Calculated properties

Within DFT-PBEsol, ZnTe (F-43m) (+2.4% uniaxial strain along [001]) is found to have an energy relative to the unstrained cell of 1.922 meV/atom and a uniaxial stress, positive in tension of 1.077 GPa.

Within SevenNet-l3i5 (machine-learned potential), Ag2LaAs2 (P-3m1) is found to have a volume of 24.0 Å³ per atom.

YIn2GaN4 (Pm) was studied in PET-OMAD-S (machine-learned potential), where its formation energy equals -0.51 eV per atom.

Within optB88-vdW, Ta4C3Si (Pmm2) (on the lattice of Mo4C3Si) is found to have a density of states within about 0.2 eV of the Fermi level of 0.646 states/eV per atom.